{"compound": "a-SiO2 (4.1 OH/nm²)", "system": "reaction O-H* + Hf(MeCp)2Me(OMe) → O-Hf(MeCp)2Me* + MeOH (Hf(MeCp)2Me(OMe) = methoxo(methyl)bis(methylcyclopentadienyl)hafnium) at a full inhibitor layer of (dimethylamino)trimethylsilane (bound by SiMe3(NMe2) + H* → SiC3H9* + C2H7N; 2.8 per nm²), less one molecule per cell,, in-plane cell area 1.45 nm², pressure of the gas 10 Pa", "method": "transition-state theory on r2SCAN+rVV10", "remark": "not checked against measurements; an unconfirmed saddle; one patch of a glass that a learned potential made; the separated products may be too high; the slab has a lower form; with estimated vibrations", "log10 of the net rate per site in s⁻¹ at 150 °C, ignoring competing reactions": -3.6, "log10 of the net rate per site in s⁻¹ at 250 °C, ignoring competing reactions": -3.0, "log10 of the net rate per site in s⁻¹ at 350 °C, ignoring competing reactions": -2.7}